Calculated properties

When an additional O atom in a-Ti47N33O20 (in one cell, at the most stable site, with nearby atoms Ti 1.94, Ti 1.99, Ti 2.12 Å away) is calculated with r2SCAN meta-GGA (remark: a most stable site has a host atom moved to another place, and a lower one may have been missed; a learned potential made the glass), the Bader charge on O is -1.30 e, the approx. partial volume V_O is -1.1 Å^3, the change in the cell's magnetic moment on adding O is -0.31 μB and the max. host atom displacement (N moves most) is 2.14 Å.
We ran r2SCAN meta-GGA on the Mn_Cu + O_i defect complex in copper dialuminide in I4/mcm, #140 (θ phase structure, 96-site supercell) (remark: not checked against measurements; the functionals find different magnetic states) and found that its E_bind for the most energetically favourable geometry found (positive if bound) is 0.076 eV.
When the Zn_{i} defect in β-silicon nitride (neutral, 1e20 defects/cm³) is calculated with PBEsol (partly with r2SCAN force constants) + T-matrix and Boltzmann transport (remark: the same calculation in r2SCAN missed its lab check; this method makes the pure crystal's conductivity far too high; rough, as an atom is too loosely held to be harmonic), the mean defect scattering rate of 2 THz phonons is 1.8 ns⁻¹, the mean defect scattering rate of 3 THz phonons is 20 ns⁻¹, the mean defect scattering rate of 4 THz phonons is 43 ns⁻¹, the mean defect scattering rate of 6 THz phonons is 57 ns⁻¹, the mean defect scattering rate of 8 THz phonons is 85 ns⁻¹ and the mean defect scattering rate of 12 THz phonons is 110 ns⁻¹.
We ran ωB97M-V/C-PCM//B3LYP-D4 on the aqueous cleavage of the Si-Ge bond of SiH2-Ge on an edge of a ten-atom cage cut from silicon and capped with H, as on a (100) face, with Si elsewhere (a cluster model of SiGe) by F⁻ (3 further explicit waters, etchant at 1 mol/L, associative path) (remark: this method missed its lab check; ωB97M-V's barriers for Ge and SiGe are far above those from measured etch rates) and found that its largest free energy barrier at 25 °C measured from the reactants or any preceding minimum is 77.5 kJ/mol and its log₁₀(k_TST/s⁻¹) per bond (25 °C, [etchant] = 1 M) is -0.8.
When the reaction Co(EtCp)2* → Co(EtCp)* + (EtCp)* on Si-terminated CoSi2(111) precovered with 4.7 I per nm² (1.49 nm² cell) is calculated with harmonic transition-state theory on rev-vdW-DF2 (remark: this method missed its lab check on clean surfaces' barriers; DFT didn't follow the whole path; may be too fast, as any rise to the separated fragments isn't counted), the log10 of the reactive sticking probability at 300 °C, assuming no blocking by the layer is -13.5.
We ran r2SCAN molecular dynamics on the recoil ejection of MoO4 from the surface of monolayer of MoS2, then modified (S replaced by 2 O: 11.5 per nm²) (kick along the outward normal to the group MoO4 as a whole with ligands that it shared with its neighbours, which has 2 Mo-O and 3 O-Mo bonds to the surface and whose Mo lies 1.85 Å below the highest atom, 1.40 nm² cell at 0 K, one trajectory after a recoil of 24.06 eV) and found that its increase in potential energy at t = 190.41 fs is 12.87 eV and its increase in potential energy at t = 215.84 fs is 13.89 eV.
When the product complex of the gas-phase protolysis Ni(acac)2 + HI → Ni(acac)I + Hacac (triplet; Hacac: acetylacetone (enol), acac: acetylacetonate) is calculated with PW6B95-D3(BJ)//ωB97X-D3(BJ) (remark: not checked against measurements; a ground state's spin is unsure), the ΔH_298 with respect to the isolated reactants is -77.6 kJ/mol.
When Cr at the Mo/β-Si3N4 coincidence phase boundary, (110) plane of Mo against (0001) plane of β-Si3N4 (one solute atom per 1.05 nm², matched at 15:2 surface cells, rotated by 19.5°, Si3N4 strained by 3.6% and 1.5%) is calculated with r2SCAN meta-GGA (remark: not checked against measurements; an idealized interface, with no sites tried inside the Si3N4), the ΔE_seg for the most stable segregation site, bulk Mo substitutional reference (negative = attractive) is -0.72 eV.
When Zr_{In}–F_{i} in bixbyite indium oxide in Ia-3, #206 (charge +1, spin 1/2, on the In site with 6 O at a mean 2.19 Å, about C1 symmetry, nucleus: Zr with 6 O at 2.08 to 2.19 Å and 1 F at 2.09 Å, part of the defect, 2.14 Å from the atom with the most spin) is calculated with PBEsol on HSE06 geometries (remark: a lower, rearranged state exists), the e²qQ/h (⁹¹Zr) is 29.8 MHz and the integrated spin magnetization in the atom's Voronoi volume is -0.011 electrons.
When the reaction 2 Mo2N(s) + N2H4(g) → 4 MoN(s) + 2 H2(g) is calculated with optB88-vdW//rev-vdW-DF2 (remark: not checked against measurements), the ΔE_rxn (electronic) is -2.67 eV, the Gibbs free energy of reaction at 200 °C and 1 bar partial pressure of each gas is -3.35 eV, the Gibbs free energy of reaction at 300 °C and 1 bar partial pressure of each gas is -3.40 eV and the Gibbs free energy of reaction at 400 °C and 1 bar partial pressure of each gas is -3.44 eV.
We ran HISS on the In_{Al} defect in sapphire (alumina) (net spin 1 μB at charge -1 and 0 μB at charge -2) (remark: one charge is never the lowest (negative U); such values missed their lab check) and found that its vertical defect-to-conduction-band transition energy, initial charge -2 is 2.81 eV and its vertical transition energy for radiative hole capture, initial charge state -2 is 6.63 eV.
We ran RPBE//r2SCAN+rVV10 on the etch step (*Si)2SiBr2 + Br2(g) → (*Si)SiBr3 + *SiBr (Br2 breaking the Si-Si back bond; once the site has reacted with 1 Br2) on Si(100)-(2×1) surface with every surface dimer terminated by one Br per atom (1.18 nm² cell) (remark: not checked against measurements; includes the strain of a crowded layer; one ligand starts as a bridge to another atom) and found that its adsorption energy before reaction (negative if bound) is 0.12 eV.
We ran HSE06 hybrid DFT on Ca on Ga's site next to a vacancy of Ga in wurtzite GaN in P63mc (net spin 1 μB at charge +1 and 0 μB at charge 0) (remark: the same atoms are lower as another defect; such energies were too low in their lab check) and found that its vertical transition energy for radiative electron capture, initial charge state +1 is 1.59 eV, its vertical defect-to-conduction-band transition energy, initial charge 0 is 2.84 eV, its vertical transition energy for radiative hole capture, initial charge state 0 is 0.37 eV and its vertical absorption energy for exciting a valence band electron to the defect at charge +1 is 1.62 eV.
When the reaction O-H* + Si2Cl6 → O-Si(SiCl3)Cl2* + HCl (first ligand exchange; SiCl3 = trichlorosilyl) on amorphous HfO2 surface with 6.7 OH groups per square nanometer (1.19 nm² cell) is calculated with rev-vdW-DF2//r2SCAN+rVV10 (remark: r2SCAN+rVV10 missed its lab check on barriers; a lower path may exist; one patch of a glass that a learned potential made; other bonds change too; the saddle covers only part of the step), the activation energy from the adsorbed state is 0.65 eV, the transition state energy E_TS referenced to the non-interacting reactants is -0.84 eV, the E_a,rev from an intermediate is 0.12 eV and the overall barrier height including desorption, max(E_j − E_i) over all states i and later states j is 0.72 eV.
We ran PBE0-D3(BJ) on r2SCAN+rVV10 geometries on the reaction B-O + H2 → B-H + H-O of one molecule with one B-O bond in borosilicate glass with four B to 15 Si (modelled as Si30B8O72) (at one 1.37 Å bond picked as typical, with the attacked B bonded to 3 O, and the leaving O to 1 B and 1 Si at an angle of 118° to the bond) (remark: the glass is a bond-switching model; the attacked bond doesn't fully break) and found that its calculated gamma-point energy gap of the simulation cell at the TS geometry is 8.06 eV and its calculated Γ-point electronic gap of the cell in the reaction's final state is 7.47 eV.
When oxygen in-diffusion at Pd(111) (the most weakly bound atom of an adsorbed layer of 10.1 O atoms/nm² (6 per cell), with the others left on the surface, from its most stable site on the surface to that up to 2.15 Å deep) is calculated with rev-vdW-DF2 (remark: not checked against measurements; the highest saddle may be that of a move along the surface; the saddle leads to a state with another adatom moved), the overall barrier height excluding zero-point energy is 0.77 eV.